[TASK] an O vacancy with added N near the interface of amorphous Al2O3 on amorphous InGa3Zn2O8, 1.2 Å into the amorphous Al2O3 from interface 1 (remark: one site in one model; the glass itself may hold the carrier; includes a wider rearrangement of the stack; the same calculation in HSE06 missed its lab check): +3/+2 trap level above the valence band edge of amorphous InGa3Zn2O8 = 0.54 eV
[HISS] nitrogen on the oxygen site with added hydrogen near the interface of a-HfO2 on a-InGa3Zn2O8, 6.4 Å into the amorphous InGa3Zn2O8 from interface 1 (remark: one site in one model; a metastable level in HSE06; the passivant doesn't stay bonded at the defect; its depth differs with its charge; the same calculation in HSE06 missed its lab check): +1/0 trap level above the valence band edge of amorphous InGa3Zn2O8 = 1.37 eV